{"compound": "thermal ALD of TiSi2 on Si-terminated C54-TiSi2(111) from Ti(N(CH3)2)4, then SiHCl3, then H2", "system": "doses: 10 Pa for 2 s then 100 Pa for 10 s then 100 Pa for 10 s, with 5 s purges", "method": "a mean-field microkinetic model on rev-vdW-DF2 (worse than guessing on published processes)", "remark": "this model missed its lab check; growth from the precursor alone may be false; the model has no sink for the precursor's carbon, so any that stays limits growth; saturation is unsure, as dense layers rebuild the surface; no growth of TiSi2, with solid C favoured; that may be false, as this functional puts deposition too far uphill; not yet steady", "net Si growth per cycle (100 °C) [atoms/nm²]": -0.0070, "net Ti growth per cycle (100 °C) [atoms/nm²]": 0.00}